Within r2SCAN, Sn$_2$Al$_3$NiLa$_3$ in #189 is found to have a volume-specific absorption cross-section σ$_{abs}$/V of a small sphere in H₂O (400–700 nm) of 12 μm²/μm³ and a volume-specific absorption cross-section σ$_{abs}$/V of a small sphere in H₂O (700–1350 nm) of 4.2 μm²/μm³. Within r2SCAN, Ga$_2$RuZr in #11 is found to have a volume-specific absorption cross-section σ$_{abs}$/V of a small sphere in H₂O (400–700 nm) of 13 μm²/μm³ and a volume-specific absorption cross-section σ$_{abs}$/V of a small sphere in H₂O (700–1350 nm) of 5.1 μm²/μm³. Within r2SCAN+rVV10, SnAsTe$_3$ in #160 is found to have a volume-specific absorption cross-section σ$_{abs}$/V of a small sphere in H₂O (400–700 nm) of 7.8 μm²/μm³ and a volume-specific absorption cross-section σ$_{abs}$/V of a small sphere in H₂O (700–1350 nm) of 3.0 μm²/μm³. Sr2Ir2Ga3 in C2/m was studied in r2SCAN, where its volume-specific absorption cross-section σ$_{abs}$/V of a small sphere in H₂O (400–700 nm) equals 20 μm²/μm³ and its volume-specific absorption cross-section σ$_{abs}$/V of a small sphere in H₂O (700–1350 nm) equals 6.6 μm²/μm³.